Simulation summary

| Formula | Symmetry | Method | Remark | Result |
|---|---|---|---|---|
| iron nickel antimonide (FeNiSb) | P-62m | GGA-PBEsol | not the ground state | C13 110.7 GPa; C33 179.0 GPa; C44 25.77 GPa; highest phonon frequency at q = 0 for the cell used in the calculation 288.9 1/cm; maximum local spin moment 2.192 Bohr magnetons; isotropic Poisson ratio (VRH) 0.400 |
| potassium calcium antimonide (KCaSb) | P4/nmm | GGA-PBEsol | - | C13 15.16 GPa; C33 33.52 GPa; C44 6.81 GPa; isotropic Poisson ratio (VRH) 0.289; longitudinal wave velocity of the polycrystalline aggregate 3.365 km s⁻¹; transverse acoustic velocity v_T in polycrystalline form 1.833 km s⁻¹ |
| CdCl2H2MgO2 | P3m1 | GGA-PBEsol | - | C13 23.41 GPa; C33 45.60 GPa; C44 6.37 GPa; isotropic Poisson ratio (VRH) 0.343; longitudinal wave velocity of the polycrystalline aggregate 4.124 km s⁻¹; transverse acoustic velocity v_T in polycrystalline form 2.019 km s⁻¹ |
| Br4In2Se | I4/mmm | rev-vdW-DF2 | - | C13 8.97 GPa; C33 20.28 GPa; C44 6.32 GPa; isotropic Poisson ratio (VRH) 0.291; longitudinal wave velocity of the polycrystalline aggregate 2.358 km s⁻¹; transverse acoustic velocity v_T in polycrystalline form 1.281 km s⁻¹ |
| Cl4In2Se | I4/mmm | GGA-PBEsol | - | C13 12.80 GPa; C33 23.30 GPa; C44 5.51 GPa; isotropic Poisson ratio (VRH) 0.334; longitudinal wave velocity of the polycrystalline aggregate 2.590 km s⁻¹; transverse acoustic velocity v_T in polycrystalline form 1.292 km s⁻¹ |
| GeP4SiZn2 | I-42m | GGA-PBEsol | - | C13 63.89 GPa; C33 139.4 GPa; C44 66.17 GPa; isotropic Poisson ratio (VRH) 0.253; longitudinal wave velocity of the polycrystalline aggregate 6.399 km s⁻¹; transverse acoustic velocity v_T in polycrystalline form 3.678 km s⁻¹ |
| BaPdZn2 intermetallic | R-3m | GGA-PBEsol | - | C13 25.40 GPa; C33 74.16 GPa; C44 10.28 GPa; direction-averaged Drude plasma frequency 4.766 eV; in-plane Drude plasma frequency 5.479 eV; Drude plasma energy ħω_p along the c axis 2.846 eV |
| CdMgP4Si2 | I-4 | HISS | - | C13 70.60 GPa; C33 110.8 GPa; C44 61.55 GPa; isotropic Poisson ratio (VRH) 0.283; longitudinal wave velocity of the polycrystalline aggregate 6.814 km s⁻¹; transverse acoustic velocity v_T in polycrystalline form 3.750 km s⁻¹ |